Calculated properties

RPBE//r2SCAN+rVV10 predicts that the etch step (*O)3Si(OH) + HF(g) + NH3(g) → (*O)3SiF + H2O(g) + NH3(g) (HF replacing OH, with NH3 as the proton's relay) on α-quartz SiO2(10-10) with 7.6 vicinal silanols per nm² (1.31 nm² cell) (remark: r2SCAN+rVV10 missed its lab check on barriers; a higher saddle may lie on the way; a proton is already shared or passed in the adsorbed state; the saddle covers only a later part of the step) has a ΔE‡ relative to the adsorbed reactants of 1.54 eV and a maximum energy increase from any state to any later state along the reaction path, counting desorption of 1.54 eV.
DFT-r2SCAN gives cubic BN (F-43m) with C on 6.25% of the B sites (5.3×10²¹ cm⁻³) (periodic array of neutral dopants, at the undoped r2SCAN lattice, site symmetry 3m, no spin-orbit coupling) (remark: not checked against measurements; the conduction band edge is ill-defined) a dopant-induced energy shift of the lowest level arising from conduction-band-edge splitting in the majority-spin channel of -2.129 eV, a spectral weight carried by the lowest component of the split majority-spin conduction band edge of 15 %, a change in energy on doping of the second-lowest component of the split majority-spin conduction band edge of 0.052 eV, a majority-spin spectral weight of the second-lowest split conduction-band-edge level of 66 %, an energy shift with doping of the third-lowest level split from the conduction band edge (majority spin) of 0.885 eV and a majority-spin spectral weight of the third-lowest level of the split bottom of the conduction band of 16 %.
PBEsol ΔSCF on r2SCAN+rVV10 geometries gives an O atom (in C8H10O2Ru; bonded to C; the lower in binding energy of 2 such) of the adsorbed product of the step Ru(dmbd)(CO)3 → Ru(dmbd)(CO)2* + CO* (dmbd = 2,3-dimethylbutadiene) on Pt(111), with a quarter layer of O in fcc hollows (2×2) (coverage 0.94 per nm²) (remark: not checked against measurements; the program warned about the relaxation's electronic state; the product may have lower forms) a ΔEB(O 1s) with Φ of the adsorbate-free surface added, referenced to the O site bonded to C in gaseous Ru(2,3-dimethylbutadiene)(CO)₃ of -2.24 eV.
DFT-HSE06 gives the S–O complex (SN–ON) in 2H-aluminium nitride (charge state +1, total spin 1/2, approximate point group C1) (remark: this charge is never the stable one) a spin population summed over all Al atoms of 0.62 electrons, a spin population summed over all N atoms of 0.29 electrons, a spin population summed over all O atoms of 0.09 electrons and a spin population summed over all S atoms of 0.00 electrons.
DFT-r2SCAN predicts that Zn diffusing by the vacancy mechanism in dititanium nitride (Ti₂N) (space group No. 136) (substitutional on the Ti site, paired with a Ti vacancy, chemical potentials limited by the elemental phases or spontaneous vacancy formation, competing compounds neglected) (remark: this method missed its lab check; diffusion in real samples may be far faster) has an activation energy for diffusion including vacancy formation in the titanium-rich limit of 5.82 eV and an activation energy for diffusion including vacancy formation in the nitrogen-rich limit of 3.62 eV.
RPBE on rescaled r2SCAN geometries gives the Ni_Cu + H_i defect complex in copper (Cu) (space group No. 225) (108-site supercell, pair separation 3.14 Å, 3 common host neighbors, H coordinated by 6 Cu) (remark: not checked against measurements) an E_bind (> 0 attractive, < 0 repulsive) of -0.022 eV.
r2SCAN molecular dynamics gives the recoil ejection of AlF from the surface of F/Al(110) at a coverage of 8.9 atoms/nm² (kick along the outward normal to the group AlF as a whole with ligands that it shared with its neighbours, which has 7 Al-Al and 1 F-Al bonds to the surface and whose Al lies 4.31 Å below the highest atom, 0.90 nm² cell at 0 K) (remark: not checked against measurements) an estimated kinetic energy of outward center-of-mass motion of escaped AlF for a recoil of 6.032 eV of 0.52 eV, an estimated kinetic energy of outward center-of-mass motion of escaped AlF for a recoil of 6.345 eV of 0.34 eV and an estimated kinetic energy of outward center-of-mass motion of escaped AlF for a recoil of 6.694 eV of 0.34 eV.
DFT-r2SCAN gives Mo-site Ni (NiMo) in molybdenum monocarbide (MoC) (space group No. 187) a q_Bader(Ni) of 0.46 e, a local magnetic moment on Ni of 0 μ_B, a relaxation volume ΔV_rel of -2.4 Å^3, a closest Ni-C contact of 2.23 Å and a closest Ni-Mo contact of 2.77 Å.
PBEsol on r2SCAN geometries predicts that one impact of a neutral 50 eV Ar atom on fluorinated monoclinic HfO2(-111), with 18.3 F per nm², after 4.6 exchanges per nm² of O for 2 F (incident along the normal, on a line that passes 0.85 Å from F 2.1 Å below the top and 1.61 Å from Hf 2.9 Å below the top, slab at 0 K) (remark: not checked against measurements; one trajectory, not a mean; too near zero to tell its sign) has a permanent energy change of the relaxed substrate and any sputtered or scattered species at rest, referenced to the unbombarded substrate and free projectile of 0.51 eV.
rev-vdW-DF2 gives solid C9H20BN (SMILES [BH3-][N+]12CCCCC1CCCC2) (molecular crystal, space group Pnma, 4 formula units per primitive cell) (remark: this method missed its lab check on differences between like compounds; this functional's sublimation energies depend on the pseudopotentials) an energy of sublimation in the static-lattice approximation of 98.8 kJ mol⁻¹, a heat of sublimation at 298 K of 93.7 kJ mol⁻¹, a negative of the intermolecular lattice energy of 100.1 kJ mol⁻¹ and a conformational energy change from the in-crystal to the relaxed gas-phase geometry of -1.3 kJ mol⁻¹.
DFT-r2SCAN gives the Ti interstitial defect in hydrogenated amorphous silicon nitride with excess Si (SiN:H, 13 at.% H) (total cell charge +3, mean over cells of the lowest-energy site) (remark: the glass is a bond-switching model; the guest binds to a flaw of the glass in some cells) a total spin magnetic moment of 1 μ_B.
LAK on r2SCAN geometries predicts that an In atom (bonded to 6 O; to 5 O without the defect; 2.28 Å from the defect) at an O vacancy holding two H (charge +2; as one H on metal and a hydroxyl; the missing O was bonded to 2 In and 1 Ga; nearest metals Ga at 1.9 Å, In at 2.3 Å, In at 2.4 Å, In at 3.4 Å and Ga at 3.5 Å) in amorphous ternary oxide containing indium and gallium in a mole ratio of 1 to 2 (remark: such values missed their lab check, which had only other elements; a learned potential made the glass; includes a lasting rearrangement of the glass) has a ¹¹⁵In NQCC (C_Q) of -279 MHz.
r2SCAN ΔSCF predicts that an O atom (neighbours Zn at 1.93 Å (which has 4 O), Zn at 1.96 Å (4 O), In at 2.17 Å (6 O), In at 2.35 Å (6 O)) in amorphous ternary oxide containing indium and zinc in a mole ratio of 1 to 2 (defect-free, melt-quenched sample 3) (remark: not checked against measurements; a learned potential made the glass) has an O 1s core-level binding energy shift relative to the O average in the defect-free film of -0.16 eV.
r2SCAN+rVV10 with PBEsol's Born charges and ε∞ predicts that an anatase TiO₂/SiO₂ (100) superlattice (2 and 2 cation planes in turn, stress-free, space group P2/m, the ideal anatase cell's axes, single domain at 0 K and fixed strain) (remark: this method missed its lab check) has an average total (electronic + ionic) dielectric constant of 16.6, a zero-frequency relative permittivity along the layer normal of 11.7, an εs along a of 11.6, a static permittivity εb of 24.4 and a static relative permittivity along the c axis of 13.8.
r2SCAN+rVV10 predicts that a C atom (bonded to 3 H and N; one of 3 alike) of intact adsorbed AlH3(NMe3) on pristine rhodium (111) substrate (surface coverage 1.01 nm⁻²) (remark: partly dissociated, with a bond stretched by over 18%) has a d(C–H) of 1.09 Å, a d(C–N) of 1.48 Å and a height above the topmost non-hydrogen atom of the adsorbate-free surface of 4.2 Å.
r2SCAN on r2SCAN+rVV10 cells predicts that amorphous Al₂O₃ (remark: a learned potential made the glass) has a static dielectric constant of 7.99 and an electronic dielectric constant of 2.79.
LAK on r2SCAN geometries predicts that a Zn atom (bonded to 4 O; to 5 O without the defect; 3.80 Å from the defect) at an O vacancy with one H 2.6 Å away (charge -1; as H on metal; the missing O was bonded to 1 In and 2 Ga; the metals nearest to the vacant site are Ga at 1.4 Å, In at 1.9 Å, Ga at 2.1 Å, Zn at 3.1 Å and Ga at 3.4 Å) in amorphous oxide with a metal composition of In:Ga:Zn = 1:4:1 (remark: such values missed their lab check; a learned potential made the glass; metals trap two of the electrons, and in HSE06 such forms are almost never as stable as charge +1) has a C_Q(⁶⁷Zn) of -18.0 MHz.
ωB97X-D3(BJ) predicts that the protolytic elimination of HCl from MoO₂Cl₂ + PH₃ to form MoO₂(PH₂)Cl in the gas phase has a molar activation entropy from infinitely separated reactants along the singlet reaction path at 1 bar and 298 K of -141.1 J/(mol K) and a ZPE(TS) − ΣZPE(isolated reactants) for the singlet path of -2.7 kJ mol⁻¹.
r2SCAN+rVV10 gives an M-phase (P21/c) Hf₀.₅Zr₀.₅O₂ (011) film with 8 layers of metal ions and vacuum on both sides (hafnium and zirconium occupying alternate planes, 1 HCl added to each face of the 38 Å² cell) (remark: not checked against measurements; sensitive to the arrangement of H) an interlayer spacing between cation layers 7 and 8 (numbered from the surface with the higher vacuum level) of 1.414 Å.
PBE0-D3(BJ) predicts that the gas-phase reaction Ti(C5Me5)(OMe)3 + SiH4 → Ti(C5Me5)H(OMe)2 + SiH3(OMe) (remark: not checked against measurements) has an entropy of reaction at 298 K and 1 bar of 27 J/(mol K).
r2SCAN+rVV10 gives the band of the rock of SiH2 bonded to two Ge (one mode per cell) at the reacting site after the step SiH2(g) → SiH2* (at neighbouring atoms of two dimers in one row (bare Ge and bare Ge)) on clean (2 × 1) Si(001) surface (in-plane cell area of 2.4 nm²) (remark: not checked against measurements; the product may have lower forms) an IR intensity per cell with the field normal to the surface of 0.5 km/mol.
DFT-r2SCAN gives an O atom (bonded to 3 Ga; 2.84 Å from the defect) at an O vacancy (charge +2; the missing O was bonded to 3 Ga; nearest metals Ga at 2.1 Å, Ga at 2.4 Å, Ga at 3.0 Å, Ga at 3.1 Å and Ga at 3.6 Å) in amorphous ternary oxide containing indium and gallium in a mole ratio of 1 to 5 (remark: such values missed their lab check; a learned potential made the glass; includes a lasting rearrangement of the glass) a ¹⁷O quadrupole coupling constant (C_Q) of 4.81 MHz and an EFG asymmetry parameter η of 0.03.
DFT-r2SCAN gives an O atom (bonded to 3 Ga; 3.70 Å from the defect) at an O vacancy (charge 0; the missing O was bonded to 3 Ga; nearest metals Ga at 1.2 Å, Ga at 1.7 Å, Ga at 2.6 Å, Ga at 3.1 Å and Ga at 3.1 Å) in amorphous ternary oxide containing gallium and zinc in a mole ratio of 5 to 1 (remark: not checked against measurements; a learned potential made the glass; includes a lasting rearrangement of the glass; with the core hole its sign may differ) an initial-state ΔBE(O 1s) vs. the O mean in the defect-free film of -0.26 eV and a defect-induced initial-state shift in the O 1s binding energy of the same atom of 0.04 eV.
r2SCAN-D4/SMD//B3LYP-D4 with no outer waters and a literature proton hydration energy predicts that the aqueous equilibrium [Ca(HSO4)(H2O)7]⁺ ⇌ [Ca(SO4)(H2O)7] + H⁺ (ligand, in any protonation state: sulfate) (remark: the same calculation in ωB97M-V/SMD missed its lab check; the method's mean absolute error on like measurements is 4.0 log units) has a negative base-10 logarithm of the acid dissociation constant at 25 °C of 1.9.